Computed values

According to r2SCAN+rVV10, the reaction HfCp(NMe2)3 → C11H22HfN3* + H* (by C-H scission; HfCp(NMe2)3 = (cyclopentadienyl)tris(dimethylamido)hafnium) at a full inhibitor layer of 2,2,6,6-tetramethyl-3,5-heptanedione (enol) (bound by Hthd → C11H19O2* + ½ H2; 1.9 per nm²), less one molecule per cell, on bare (0001) face of ruthenium (1.57 nm² cell) (remark: the inhibitors move aside, over an unknown barrier) has a partial charge of the reacting Ru atom at the transition state from Bader analysis of 0.06 e, a partial charge of the reacting C atom at the transition state from Bader analysis of -0.30 e and a partial charge of the reacting H atom at the transition state from Bader analysis of -0.02 e.